First-principles data

r2SCAN meta-GGA predicts that the Ti_Hf–Sc_Hf complex in HfO₂ (space group Pca2₁) has a metastable transition level (4−/5−) above Ev of 5.10 eV.